* a-In–Ga–Zn–O with cation ratio In:Ga:Zn = 1:1:4, O atom (bonded to 2 Ga and 1 Zn at 1.82 to 1.92 Å), defect-free, quenched sample 2: HSE06 on r2SCAN geometries (remark: such values missed their lab check; a learned potential made the glass) ¹⁷O quadrupolar coupling constant C_Q 4.79 MHz
* Mo atom dissolved interstitially in amorphous AlN, Fermi level at mid-gap: PBEsol on r2SCAN geometries (remark: not checked against measurements; a learned potential made the glass) stable charge state q 1 e
* fluorinated (10$\bar{1}$0)-oriented wurtzite ZnO, fluorine areal density 11.9×10¹⁴ cm⁻², reaction Zn* + 2 F* → Zn vacancy + ZnF2(g) at a top Zn atom (originally bonded to 4 F and 1 O), 1.34 nm² cell: RPBE//r2SCAN+rVV10 (remark: not checked against measurements; the surface is metastable, as it has a lower form) E$_{des}$ of the etch product 1.41 eV
* wurtzite AlN (P6$_{3}$mc, #186), Ti in an interstitial position (Ti$_\text{i}$): r2SCAN meta-GGA (remark: the spin is unsure; a lower state may be missing) local magnetic moment on the Ti atom in charge state +2, within its PAW sphere 1.46 Bohr magnetons, local magnetic moment on the Ti atom in charge state +1, within its PAW sphere 1.95 Bohr magnetons, local magnetic moment on the Ti atom in charge state 0, within its PAW sphere 1.54 Bohr magnetons
* am-InGaZnO$_{4}$, hydroxyl's O at interstitial H (charge +1): r2SCAN with half a core hole (remark: such values missed their lab check; a learned potential made the glass; some sites aren't minima in HSE06; some sites include a lasting rearrangement of the glass) shift of the onset of the O K-edge absorption (relative to the same atom without the defect, mean over the 8 sites where it's bonded to 1 In, 1 Ga and 1 Zn) 2.07 eV, average defect-induced shift in the oxygen K-edge absorption onset over the 4 sites with 1 In and 1 Zn bonded neighbours, each referenced to the same atom without the defect 1.41 eV, average defect-induced shift in the oxygen K-edge absorption onset over the 11 sites with 1 In and 2 Zn bonded neighbours, each referenced to the same atom without the defect 2.11 eV, O K-edge absorption centroid shift relative to the same atom without the defect, averaged over 61 sites 1.32 eV, O K-edge absorption centroid shift relative to the same atom without the defect, minimum over 61 sites 0.74 eV, first-moment (centroid) shift ΔE of the O K-edge absorption versus the same atom in the defect-free host, highest of 61 sites 1.89 eV
* an isolated pair of neutral Rb and W atoms, lowest electronic state found, relative to the separate atoms: scalar-relativistic r2SCAN (remark: not checked against measurements) interaction energy at a separation of 0.8 Å 573.7 eV, interaction energy at a separation of 0.9 Å 357.4 eV, interaction energy at a separation of 1 Å 226.8 eV
* the aqueous equilibrium [Ge(C2O4)(OH)2(H2O)2] ⇌ [Ge(C2O4)(OH)3(H2O)]⁻ + H⁺, ligand, in any protonation state: oxalate: DLPNO-CCSD(T)/CBS//B3LYP-D4 plus ωB97M-V/SMD solvation with no outer waters and a literature proton hydration energy (remark: the same calculation in ωB97M-V/SMD missed its lab check; the method's mean absolute error on like measurements is 4.4 log units) pK_a at 25 °C -2.3
* YPtIn (P-62m), r2SCAN structure: LAK + Boltzmann transport with a constant mean free path (remark: the same calculation in r2SCAN missed its lab check; so anisotropic that a polycrystal's value can lie far from the mean) n$_{H}$(295 K) from the magnitude of the mean Hall coefficient 1.33 ×10²² cm⁻³, Hall mobility μ$_{H}$ at 295 K per nanometer of mean free path 3.13 cm2/V·s